We ran r2SCAN meta-GGA on an YRh2As(101) slab (No. 62) (remark: on (101), next to Rh and Y) and found that its E_ads(dissociated CH4, adjacent fragments, r2SCAN) is -0.09 eV.

When a ZrPtGa(11-22) slab (No. 190) is calculated with r2SCAN meta-GGA (remark: on the Pt side of (11−22), nearest to Pt and Zr), the E_ads(dissociated CH4, adjacent fragments, r2SCAN) is -0.21 eV.

We ran r2SCAN meta-GGA on a Nd4O5Se(01-12) slab (No. 164) (remark: on (01−12), C next to Nd, H to O) and found that its E_ads(dissociated CH4, adjacent fragments, r2SCAN) is 0.39 eV.

We ran r2SCAN meta-GGA on a Zn2TaN3(100) slab (No. 36) (remark: on (100), C next to Zn, H to N) and found that its E_ads(dissociated CH4, adjacent fragments, r2SCAN) is -0.01 eV.

When a Sc4Ru2ZnGa(112) slab (No. 123) is calculated with r2SCAN meta-GGA (remark: on (112), next to Ru and Sc), the E_ads(dissociated CH4, adjacent fragments, r2SCAN) is -1.06 eV.

We ran r2SCAN meta-GGA on an InP3(0001) slab (No. 166) (remark: on (0001), nearest to In and P) and found that its E_ads(dissociated CH4, adjacent fragments, r2SCAN) is 0.19 eV.

When a Hf4TaC4N(001) slab (No. 87) is calculated with r2SCAN meta-GGA (remark: on (001), nearest to C and Hf), the E_ads(dissociated CH4, adjacent fragments, r2SCAN) is 0.67 eV.

When a NbGaSb(001) slab (No. 129) is calculated with r2SCAN meta-GGA (remark: on (001), C next to Sb, H to Nb), the E_ads(dissociated CH4, adjacent fragments, r2SCAN) is 0.74 eV.

When the (012) surface of Ni3PtSi4 (P21/m) is calculated with r2SCAN meta-GGA (remark: on (012), C next to Si, H to Ni and Pt), the E_ads(dissociated CH4, adjacent fragments, r2SCAN) is -0.51 eV.

When a MgB2C2(001) slab (No. 64) is calculated with r2SCAN meta-GGA (remark: on (001), C next to Mg, H to C), the E_ads(dissociated CH4, adjacent fragments, r2SCAN) is -1.08 eV.

We ran r2SCAN meta-GGA on a Ra5N3(100) slab (No. 12) (remark: on (100), C next to Ra, H to N) and found that its E_ads(dissociated CH4, adjacent fragments, r2SCAN) is -0.67 eV.

We ran r2SCAN meta-GGA on a half-Heusler TaPtGa(110) slab (remark: on (110), nearest to Pt and Ta) and found that its E_ads(dissociated CH4, adjacent fragments, r2SCAN) is -1.68 eV.